Computed values

When SnSiO4 (space group Pnc2) is calculated with PBE, the theoretical bandgap energy is 2.46 eV.
We ran HSEsol on Sr2HfRuO6 (space group I4/m) and found that its theoretical bandgap energy is 0.00 eV.
We ran B3LYP on ordered Sn0.5Ge0.5Te (space group R-3m) ([1-100]–[0001] shear strain: +6.75%) and found that its theoretical bandgap energy is 0.00 eV.
We ran HSE06 on Ge2Au2Te5 (space group P-3m1) (lattice fixed to that of Ge2Ga2Te5) and found that its theoretical bandgap energy is 0.00 eV.
We ran PBE on MgMn5S3Se3 (space group P3m1) (-1.5% biaxial strain parallel to (10-10)) and found that its theoretical bandgap energy is 0.00 eV.
We ran PBEsol on TiTaSiGe (space group Pmm2) (ε_[010] = +2%, uniaxial) and found that its theoretical bandgap energy is 0.00 eV.
When PtAu2CdZn4 (space group R-3m) is calculated with r2SCAN+rVV10, the theoretical bandgap energy is 0.00 eV.
We ran PW91 on MgZnSiO4 (space group Imma) ((001) plane strained biaxially by +1.6%, remaining dimensions unchanged) and found that its theoretical bandgap energy is 2.75 eV.
When GeF2 (space group P212121) is calculated with HSE06@PBE, the theoretical bandgap energy is 5.16 eV.
When ordered WS0.5Se1.5 (space group P3m1) (ε_[1-100] = -0.75%, uniaxial) is calculated with LDA, the theoretical bandgap energy is 0.89 eV.
When Mo3ReS8 (space group Imm2) (ε_[100] = -1.2%, uniaxial) is calculated with GFN1-xTB (tight binding) (remark: doubtful: it relaxed to a cell whose proportions differ from the given one's by over 8%), the theoretical bandgap energy is 0.00 eV.
When a sheet of ordered Hf0.5Zr0.5Se2 is calculated with LDA, the theoretical bandgap energy is 0.28 eV.